Calculations on the etch step *AuF2 + *F → AuF3(g) (the Au is an adatom, and takes F from the terrace) on Au(111) with 3.4 F per nm² on its terrace (1.16 nm² cell) with r²SCAN+rVV10 yield an interatomic Au-F distance in the activated complex (bond made by the reaction) of 2.07 Å, a r(Au-F) at the TS, bond broken of 3.79 Å and a lower bound for the TS imaginary mode (magnitude) of 84 cm-1.